Computed values

Task: estimate the HSE06 + SOC result for holes in the valence band of InO9Ta3 (P21/m).
Answer: thermopower at 300 K for a doping level of 1e+18 cm⁻³ 693 μV/K, thermopower at 300 K for a doping level of 1e+19 cm⁻³ 496 μV/K, thermopower at 300 K for a doping level of 1e+20 cm⁻³ 308 μV/K and thermopower at 300 K for a doping level of 1e+21 cm⁻³ 149 μV/K